DFT results

OH-terminated amorphous SiO$_{2}$ (4.1 OH nm⁻²), C atom (in C4H10Al; bonded to 3 H and C; one of 2 alike) of reacted AlEt3 (split into C4H10Al (on O) and C2H5 (on Si)), adsorbed at a surface density of 0.69 × 10¹⁴ per cm²
functional: r2SCAN ΔSCF on r2SCAN+rVV10 geometries
remark: its lab check passed, but had no case like this; one small patch, and a learned potential made the glass; the surface is metastable, as it has a lower form; other products may be lower
C 1s BE (vs. E$_{vac}$ of the adsorbate-free surface, one-point calibration to experiment): 289.92 eV

clean Ru(0001), C atom (bonded to H and 2 C, and to 2 Ru of the surface; one of 2 alike) of intact adsorbed Pt(MeCp)Me3, adsorbed at a surface density of 0.99 × 10¹⁴ per cm²
functional: RPBE ΔSCF on r2SCAN+rVV10 geometries
remark: its lab check passed, but had no case like this; partly dissociated, with a bond stretched by over 18%; at best metastable, as a reacted form is lower
E$_{B}$(C 1s) (E$_{F}$ = 0, calibrated to one experimental line): 284.55 eV

clean Mo(110), C atom (in C5H15N2Si; bonded to 3 H and N; C-N 1.45 Å; one of 2 alike) of reacted SiMe2(NMe2)2 (split into C5H15N2Si (on Mo) and CH3 (on Mo)), adsorbed at a surface density of 0.89 × 10¹⁴ per cm²
functional: RPBE ΔSCF on r2SCAN+rVV10 geometries
remark: its lab check passed, but had no case like this; other products may be lower
E$_{B}$(C 1s) (E$_{F}$ = 0, calibrated to one experimental line): 285.47 eV

hydroxyl-covered monoclinic HfO$_{2}$($\bar{1}$11) with OH densities of 2.3 nm⁻² (terminal) and 2.3 nm⁻² (bridging), C atom (in C2H5Zn; bonded to 3 H and C) of the adsorbed product of the step O-H* + ZnEt2 → O-ZnEt* + C2H6, adsorbed at a surface density of 0.76 × 10¹⁴ per cm²
functional: HSE06 ΔSCF on r2SCAN+rVV10 geometries
remark: its lab check passed, but had no case like this; the product may have lower forms
C 1s BE (vs. E$_{vac}$ of the adsorbate-free surface, one-point calibration to experiment): 289.46 eV

H-covered Si(100)-p(2×1) with all dimers doubly occupied (one H per dimer Si), C atom (in C5H9O2; bonded to 3 H and C; one of 2 alike) of reacted acetylacetone (enol) (turned into C5H9O2 (with H from the slab, on Si)), adsorbed at a surface density of 0.85 × 10¹⁴ per cm²
functional: r2SCAN ΔSCF on r2SCAN+rVV10 geometries
remark: other products may be lower
C 1s BE (vs. E$_{vac}$ of the adsorbate-free surface, one-point calibration to experiment): 289.22 eV

(0001)-oriented α-Al$_{2}$O$_{3}$ with its surface hydroxylated to 15.3 bridging OH per nm², C atom (in C6H16HfN2; bonded to 2 H, N and C; C-N 1.45 Å, C-C 1.52 Å) of the adsorbed product of the step O-H* + O-Hf(NEtMe)3* → (O)2Hf(NEtMe)2* + HNEtMe (earlier: Hf(NEtMe)4 binds at O-H and loses NEtMe as HNEtMe), adsorbed at a surface density of 0.73 × 10¹⁴ per cm²
functional: HSE06 ΔSCF on r2SCAN+rVV10 geometries
remark: its lab check passed, but had no case like this; the product may have lower forms
C 1s BE (vs. E$_{vac}$ of the adsorbate-free surface, one-point calibration to experiment): 289.70 eV